Calculated properties

## amorphous InGaZnO4 of low density (5.24 g/cm³), H on metal at an O vacancy holding one H (charge -1; with two electrons trapped on metals)
LAK on r2SCAN geometries results
remark: such values missed their lab check, which had only other elements; a learned potential made the glass; some sites may ionize in a larger cell; some sites include a lasting rearrangement of the glass; most sites are probably less stable than at charge +1
size of the quadrupole coupling C_Q of ²H (mean over the 6 sites where it's bonded to 1 In and 1 Zn): 0.064 MHz